First-principles data

Formula, Symmetry, System, Functional, Remark, Result
BaPdTeO6, P312, "point defect La_Ba, equilibrated with the crystal's decomposition phases", r2SCAN with HSE06 band edges, further charges may be stable, "defect formation energy ΔH_D,q (q = +1, E_F = E_V) -1.47 eV; defect formation energy ΔH_D,q (q = 0, E_F = E_V) 0.80 eV"
TmAcWO6, P312, "point defect Nb_W, under the most favorable growth conditions for the defect", r2SCAN with HSE06 band edges, -, formation energy (E_F = E_g/2) 0.36 eV
monoclinic Sr2CaWO6, -, "point defect Nb_W, under the most favorable growth conditions for the defect", r2SCAN with HSE06 band edges, -, formation energy (E_F = E_g/2) 0.14 eV
CuPdS4, P-1, -, r2SCAN+rVV10, -, average partial charge on copper by Bader partitioning 0.65 e; average partial charge on palladium by Bader partitioning 0.42 e; average partial charge on sulfur by Bader partitioning -0.27 e
Au(111) on a Sc-ended ScB2(0001) substrate, -, -, r2SCAN+rVV10, -, interfacial work of adhesion (bounded above by 2γ of the metal) 1.95 J/m^2
RbAuPSe2S, C2/m, 197Au Mössbauer spectrum, r2SCAN+rVV10, -, quadrupole splitting ΔE_Q of Au -5.11 mm/s; principal component of the electric field gradient at the gold site -48.1 ×10²¹ V/m²; η of the EFG at Au 0.05
"film of MgGeP2(101) [I-42d] on AgGaSe2(101) [I-42d], coincidence cell 3", -, -, r2SCAN+rVV10, -, W_sep 0.91 J/m^2; potential energy step across the interfacial dipole layer -0.54 eV
AgSbS, Pnma, -, r2SCAN+SOC, "The undoped crystal's own electrons and holes change the coefficient by 10 μV/K or more up to 10¹⁸ per cm³ at 300 K, up to 10¹⁹ at 600 K and up to 10²⁰ at 900 K, and the second set's often at heavier doping and lower temperature too. Those values, of which some even have their sign reversed, hang on the gap, and on giving electrons and holes the same relaxation time. r2SCAN usually makes a gap too narrow", intrinsic Seebeck coefficient along the c axis at 900 K -12 μV/K
Na2PdO2, Immm, vanadium on the Pd site, r2SCAN with HSE06 band edges, -, acceptor ionization energy (0/-) 2.55 eV; (0/-) charge transition level below the CBM 0.56 eV
V6FeAl, Amm2, -, r2SCAN+SOC, -, magnetocrystalline anisotropy constant 0.012 MJ/m³; anisotropy energy E_ani 0.0013 meV per magnetic atom
Cs2GeSe4, C2/m, -, r2SCAN+SOC, -, "S (undoped, 900 K) 259 μV/K"
beta-vanadium(IV) oxide sulfate, -, temp. 600 K, r2SCAN+U, -, Γ_4ph as a percentage of Γ_total for heat-carrying phonons 21; Wigner coherence term as a percentage of total κ_L 25
SrRuIrAs2, I-4m2, -, r2SCAN, -, principal component of the electric field gradient at the ruthenium site 1.15 ×10²¹ V/m²
Ca3Sc2Ge3O12, Ia-3d, at 600 K, r2SCAN, -, median MFP of heat-carrying phonons 24 nm; median group speed of heat-conducting phonon modes 3.9 km s⁻¹; κ-weighted median phonon relaxation time 5.7 ps
α-sodium trioxovanadate(V), -, -, r2SCAN, -, √⟨u²⟩ per Cartesian component for Na at 0 K 0.068 angstrom; √⟨u²⟩ per Cartesian component for V at 0 K 0.044 angstrom; √⟨u²⟩ per Cartesian component for O at 0 K 0.068 angstrom
CoGaZr glass (atomic ratio Co:Ga:Zr = 68:19:13), -, -, r2SCAN, a learned potential made the glass; the density missed its lab check, mean coordination by solid-angle shells 12.360; mean bond length by solid-angle shells 2.634 Å
film of V8N(100) [P4_2/mnm] on PtSi(100) [Pnma], -, -, r2SCAN+rVV10, the work of separation and contact potential missed their lab checks, ΔΦ (V8N relative to PtSi) -1.43 eV
MnPd12Pt3, P4/mmm, -, r2SCAN+SOC, -, orbital moment of Mn for c-axis magnetisation 0.012 Bohr magnetons; orbital magnetic moment of manganese with spins along the a axis 0.014 Bohr magnetons
CsHg2InBr8, P-1, -, r2SCAN+rVV10, -, magnitude of the Hg quadrupole coupling constant 291 MHz; Hg NQR frequency ν_NQR (highest line) 156 MHz
1T-TaS2/Bi2Te3 monolayer contact, -, -, r2SCAN+rVV10, -, vacuum level shift on adding the 2D layer -0.223 eV
berlinite (aluminium phosphate), -, temp. 600 K, r2SCAN, -, Γ_4ph as a percentage of Γ_total for heat-carrying phonons 9; Wigner coherence term as a percentage of total κ_L 25
Pb2NdAl3O8, Pn-3m, -, HSE06, 4f levels left out, computed band gap including spin-orbit coupling 3.54 eV; computed E_g^dir (with SOC) 3.82 eV
VF3, P21/c, -, r2SCAN+SOC, -, magnetocrystalline anisotropy constant 0.094 MJ/m³; anisotropy energy E_ani 0.029 meV per magnetic atom
Ca3PbH2, Cmcm, -, r2SCAN+SOC, "The undoped crystal's own electrons and holes change the coefficient by 10 μV/K or more up to 10¹⁸ per cm³ at 300 K, up to 10¹⁹ at 600 K and up to 10¹⁹ at 900 K, and the second set's often at heavier doping and lower temperature too. Those values hang on the gap, and on giving electrons and holes the same relaxation time. r2SCAN usually makes a gap too narrow. HSE06 gives these bands a gap of 0.26 eV", intrinsic Seebeck coefficient along the c axis at 300 K -282 μV/K; intrinsic Seebeck coefficient along the c axis at 600 K -211 μV/K; intrinsic Seebeck coefficient along the c axis at 900 K -184 μV/K
Rb2KVF6, C2/m, -, r2SCAN+SOC, -, V orbital moment for magnetization along the b axis -0.036 Bohr magnetons; orbital moment μ_L of V with magnetisation parallel to [201] -0.037 Bohr magnetons
YIr2Al2, I4/mmm, 193Ir Mössbauer spectroscopy, r2SCAN, -, quadrupole splitting ΔE_Q of Ir -4.03 mm/s; principal component of the electric field gradient at the iridium site -26.1 ×10²¹ V/m²; η of the EFG at Ir 0.00
Ag2CuPO4, P1, -, r2SCAN, -, root mean square displacement (RMSD) of Ag along the crystallographic a axis at 298 K 0.128 angstrom; rms displacement of Ag along the b axis at 298 K 0.134 angstrom; root-mean-square displacement of silver along the c axis at 298 K 0.137 angstrom; root mean square displacement (RMSD) of Cu along the crystallographic a axis at 298 K 0.107 angstrom; rms displacement of Cu along the b axis at 298 K 0.110 angstrom; root-mean-square displacement of copper along the c axis at 298 K 0.121 angstrom
ordered HgTe0.8S0.2, R3m, -, r2SCAN+SOC, "The undoped crystal's own electrons and holes change the coefficient by 10 μV/K or more up to 10¹⁹ per cm³ at 300 K, up to 10²⁰ at 600 K and up to 10²⁰ at 900 K, and the second set's often at heavier doping and lower temperature too. Those values, of which some even have their sign reversed, hang on the gap, and on giving electrons and holes the same relaxation time. r2SCAN usually makes a gap too narrow", "S (undoped, 600 K) -5 μV/K"
Y3Ir2Si4, C2/m, 193Ir Mössbauer spectroscopy, r2SCAN, -, quadrupole splitting ΔE_Q of Ir 3.95 mm/s; principal component of the electric field gradient at the iridium site 23.0 ×10²¹ V/m²; η of the EFG at Ir 0.85
SbSe glass (atomic ratio Sb:Se = 33:67), -, -, r2SCAN+rVV10, this method failed its lab check; its conductivities tend to be low, Allen–Feldman thermal conductivity κ_AF at T = 600 K 0.155 W/mK
HgIF, P2_1/m, -, r2SCAN+rVV10, -, principal component of the electric field gradient at the mercury site 22.0 ×10²¹ V/m²; η of the EFG at Hg 0.25; magnitude of the Hg quadrupole coupling constant 206 MHz; Hg NQR frequency ν_NQR (highest line) 104 MHz
La6Si2C, P21/c, -, r2SCAN, -, principal component of the electric field gradient at the silicon site -1.64 ×10²¹ V/m²; η of the EFG at Si 0.68; principal component of the electric field gradient at the carbon site -0.42 ×10²¹ V/m²; η of the EFG at C 0.72